compound; system; theory; effective coordination number of Nb; mean bond length of Nb [Å]; effective coordination number of O; mean bond length of O [Å]
monoclinic (P21/c) Hf0.5Zr0.5O2 with La on 12.5% of the cation sites and Nb on 12.5% of the cation sites; stress-free, one quasi-random Hf12Zr12La4Nb4O64 cell; r2SCAN+rVV10; 5.8; 2.018; 3.2; 2.132